Computed values

r2SCAN gives Hf3Pb on amorphous Al2O3 (remark: a learned potential made the glass; this method failed a lab check: effective work function on HfO₂) an effective work function of 3.840 eV.
r2SCAN+rVV10 with HSE06 band edges predicts that Pm-3m VIr3(100) on I4/mmm CaO2(001) (remark: this method failed a lab check: a barrier's change between two metals on one substrate) has an electron barrier of 3.81 eV and a hole barrier of 1.30 eV.
r2SCAN+rVV10 predicts that 2L-MnCoTe4 (remark: this method failed a lab check: work of separation) has a work of separation of 0.50 J/m².
r2SCAN+rVV10 predicts that a film of CuAl2(101) [I4/mcm] on Be(0001) [P6_3/mmc] has a work of separation of 2.46 J/m², a shortest distance across of 2.23 Å and a contact potential of -0.80 eV.
r2SCAN+rVV10 predicts that P6/mmm TaB2(10-11) on Pm-3m CsAu(110) has a shortest distance across of 2.48 Å and an interface dipole of 1.98 eV.
r2SCAN+rVV10 predicts that monolayer InSe on Sb(0001) has a unrelaxed work of separation of 0.224 J/m², a spacing of 3.376 Å, a work function of the contact of 4.512 eV and a change of vacuum level on adding the sheet of 0.044 eV.
r2SCAN+rVV10 with HSE06 band edges predicts that the Rh(100)/monolayer MoSSe (S side down) contact (remark: this method failed a lab check: a barrier's change between two contacts, against spectra) has an electron barrier of 0.767 eV and a hole barrier of 1.18 eV.
r2SCAN with HSE06 band edges predicts that ScRh3 on top of GaAs(100) (remark: this method failed its lab check) has an electron barrier of 0.54 eV and a hole barrier of 0.68 eV.
r2SCAN+rVV10 with HSE06 band edges gives the NiAl(110) [Pm-3m]/SrSnO3(001) [Pnma] interface (remark: this method failed a lab check: a barrier's change between two metals on one substrate) an electron barrier of -0.23 eV and a hole barrier of 3.81 eV.
r2SCAN+rVV10 predicts that a film of CaGeN2(001) [I-42d] on BaTe3(001) [P-42_1m] has a work of separation of 1.19 J/m², a shortest distance across of 2.09 Å and an interface dipole of -1.50 eV.
r2SCAN+rVV10 predicts that Ir(111) on Pb-ended PbTiO3(100) (tetragonal perovskite structure) (remark: this method failed a lab check: a work of adhesion's change between two substrates) has a work of separation of 1.03 J/m², a work of adhesion (at most twice the metal's surface energy) of 1.03 J/m² and a contact angle of 130 degrees.
r2SCAN+rVV10 with HSE06 band edges predicts that R-3c LaCuO3(11-20) on R-3c LaAlO3(10-14) (remark: this method failed a lab check: a barrier's change between two metals on one substrate) has an electron barrier of 3.50 eV and a hole barrier of 1.74 eV.